First-principles data

HSE06 on r2SCAN geometries predicts that an O atom (bonded to 3 Ga; 3.67 Å from the defect) at an O vacancy holding one H (charge +1; as H on metal; the missing O was bonded to 1 In and 2 Ga; nearest metals Ga at 1.9 Å, Ga at 2.1 Å, In at 2.3 Å, Zn at 2.8 Å and Zn at 3.1 Å) in amorphous InGaZnO4 (remark: such values missed their lab check; a learned potential made the glass; includes a lasting rearrangement of the glass) has a nuclear quadrupole coupling constant C_Q of ¹⁷O of 5.34 MHz.